First-principles data

Formula  Symmetry  Method  Remark  Result
Eu$_{3}$MgSe$_{2}$Te$_{2}$  R3m  MS-B86bl  doubtful: it includes the strain energy of another functional's geometry  ΔE$_{f}$ -1.64 eV per atom
Tl2In3Br3I2  C2/m  r2SCAN meta-GGA  -  volumetric mass density 5.259 g/cc; average nearest-neighbor distance 3.230 Å; unit-cell edge length a 17.02 Å; unit cell dimension b 4.742 Å; lattice parameter c 12.02 Å; angle β between the conventional lattice vectors a and c 125.7 degrees
LuCoIn5  P4/mmm  vdW-DF-C09  -  calculated bandgap energy 0.00 eV
Li4AgCl5  R-3m  HSE06 hybrid DFT  without LO-TO splitting  highest phonon wavenumber at q = 0 (without LO–TO splitting) 386 cm-1